Simulation summary

We ran r2SCAN+U on Fe2IrO6 (space group P42/mnm) and found that its ΔEf is -1.28 eV atom⁻¹.

When Na2Ni(SeO4)2 (space group P-1) is calculated with r2SCAN+U, the ΔEf is -1.27 eV atom⁻¹.

When C8H6MoO3 (space group P21/c) is calculated with r2SCAN+rVV10, the ΔEf is -0.27 eV atom⁻¹.

When Y6Zn2Bi (space group Immm) is calculated with r²SCAN, the ΔEf is -0.37 eV atom⁻¹.

We ran r²SCAN on TaPd14Cu (space group P4/mmm) and found that its ΔEf is -0.18 eV atom⁻¹.

When K2PuOs3O12 (space group C2) is calculated with r²SCAN, the ΔEf is -1.67 eV atom⁻¹.

We ran r2SCAN+rVV10 on Li2MgCdBi2 (space group P-4m2) and found that its ΔEf is -0.42 eV atom⁻¹.

When Zr3Fe2Zn3 (space group P-62m) is calculated with r²SCAN, the ΔEf is -0.14 eV atom⁻¹.

We ran r2SCAN+U on Sr2PbPuO6 (space group P21/c) and found that its ΔEf is -2.67 eV atom⁻¹.

We ran r²SCAN on CaZnSi3O8 (space group P-1) and found that its ΔEf is -2.91 eV atom⁻¹.

When Tl2HgNpBr8 (space group P2/m) is calculated with r2SCAN+U, the ΔEf is -1.14 eV atom⁻¹.

We ran r2SCAN+U+rVV10 on KAlVBr6 (space group P-31c) and found that its ΔEf is -1.38 eV atom⁻¹.

When Pd5AuAl (space group P4/mmm) is calculated with r²SCAN, the ΔEf is -0.34 eV atom⁻¹.

When KMnNpCl6 (space group P-31c) is calculated with r2SCAN+U+rVV10, the ΔEf is -2.09 eV atom⁻¹.

We ran r²SCAN on Ti3Nb2Mo3 (space group Immm) and found that its ΔEf is -0.04 eV atom⁻¹.

When La2AgSn8 (space group P4/mmm) is calculated with r²SCAN, the ΔEf is -0.32 eV atom⁻¹.

When BaPd3Ag9 (space group C2/m) is calculated with r²SCAN, the ΔEf is -0.15 eV atom⁻¹.

When RbNbTeO6 (space group Imma) is calculated with r²SCAN, the ΔEf is -2.06 eV atom⁻¹.

When HfAu8Zn2 (space group C2/m) is calculated with r²SCAN, the ΔEf is -0.27 eV atom⁻¹.

When PbCuAs2O7 (space group P21/c) is calculated with r2SCAN+U, the ΔEf is -1.39 eV atom⁻¹.

We ran r²SCAN on LiSr2Pt2Al (space group Ibam) and found that its ΔEf is -0.82 eV atom⁻¹.

We ran r2SCAN+rVV10 on C10H12CdO8 (space group C2/c) and found that its ΔEf is -0.61 eV atom⁻¹.

We ran r2SCAN+U on Ni2CoV3(PO4)6 (space group P1) and found that its ΔEf is -2.28 eV atom⁻¹.

When VCr2PtN (space group P4/mmm) is calculated with r²SCAN, the ΔEf is -0.65 eV atom⁻¹.

We ran r²SCAN on SrCuGe (space group P-6m2) and found that its ΔEf is -0.46 eV atom⁻¹.

We ran r²SCAN on Ca8Al2Ge (space group Immm) and found that its ΔEf is -0.24 eV atom⁻¹.

We ran r²SCAN on Pd3Cu6Au (space group P21/m) and found that its ΔEf is -0.10 eV atom⁻¹.

We ran r2SCAN+rVV10 on ordered Hg0.75Zn0.25Te (space group I-42m) and found that its ΔEf is -0.25 eV atom⁻¹.

When CaNi12 (space group I4/mmm) is calculated with r²SCAN, the ΔEf is 0.01 eV atom⁻¹.

When Ba3YFe2O9 (space group P3m1) is calculated with r2SCAN+U, the ΔEf is -2.55 eV atom⁻¹.

We ran r²SCAN on CoHf6N4 (space group Cmcm) and found that its ΔEf is -1.50 eV atom⁻¹.

We ran r2SCAN+U on NaBaNpBr6 (space group P-31c) and found that its ΔEf is -2.08 eV atom⁻¹.